DFT results

Crystal  Symmetry  System  Method  Remark  Result
PbSO  P213  -  WC  doubtful: the average over energy may be far from the value at the Fermi level itself, and can even change the other way  density of states within about 0.4 eV of the Fermi level 0.598 states/eV per atom
Sc6Sn2O  Fm-3m  (111) surface, 5.1 Å film  HSE  -  density of states within about 0.2 eV of the Fermi level 0.554 states/eV per atom
NbTaTi2C2  #156  neutral vacant Nb site (site 1 of 2), supercell of 48 atoms  GGA-PBEsol  -  density of states within about 0.4 eV of the Fermi level 0.738 states/eV per atom
GaMnV  #107  -  GGA-PBEsol  -  lattice constant a 2.962 Å; lattice constant c 8.428 Å; density 7.889 g/cm³; mean distance to the nearest neighbour 2.450 Å; shortest distance between two atoms 2.390 Å
Co4Ir3(11-20) surface  #166  5.2-Å-thick slab  GGA-PBEsol  -  magnetic moment 1.1 μB/atom
HfZrN2O  I4mm  -  r²SCAN+rVV10  doubtful: it includes the strain energy of another functional's geometry  energy of mixing from Zr2N2O and Hf2N2O in the I4/mmm structure 1.479 meV/atom
rock-salt scandium monoselenide  -  Zn atom occupying a Sc lattice site, on 1 of 16 sublattice sites  vdW-DF-cx  doubtful: it includes the strain energy of another functional's geometry  substitution energy 2.3 eV
Cd2BeMgTe4  #1  P atom occupying a Te lattice site (site 1 of 4), on 1 of 16 sublattice sites  HSE  doubtful: it includes the strain energy of another functional's geometry  substitution energy 2.0 eV
Pd8SbTe2  -  (100)-oriented film, ~7 Å thick, indexed on the ordered crystal's axes, outermost Te replaced by Se  optB86b-vdW  -  density of states within about 0.2 eV of the Fermi level 0.430 states/eV per atom
ZnHg2Cd2Se4S  #8  -  Stillinger-Weber (force field)  -  bulk modulus 59 GPa
PtMn3Nb2  #166  neutral Mn-on-Pt antisite, supercell of 24 atoms  PBEsol+DMFT  -  largest lasting moment of a d shell in the paramagnet 0.896 μB; largest instantaneous moment of a d shell 2.209 μB
In7P4As3  Cm  -  MGGAC  -  calculated widest gap near the Fermi level 1.383 eV; calculated gap between filled and empty levels 1.383 eV
GaAl2NP2  Imm2  -  HSE  -  volume 17 Å³/atom
SrNiSi2  R3m  neutral Sr vacancy, 32-atom cell  GGA-PBEsol  -  density of states within about 0.4 eV of the Fermi level 0.323 states/eV per atom
Zr5Ru  P4/mmm  -  HSE  -  calculated band gap 0.0 eV
AlAgZr  #194  -  EAM (force field)  doubtful: it relaxed to a cell whose proportions differ from the given one's by over 8%  elastic constant C44 16.32 GPa; Poisson's ratio (Hill average) 0.376; longitudinal speed of sound in a polycrystal 4.662 km/s; transverse speed of sound in a polycrystal 2.082 km/s; elastic Debye temperature 259.8 K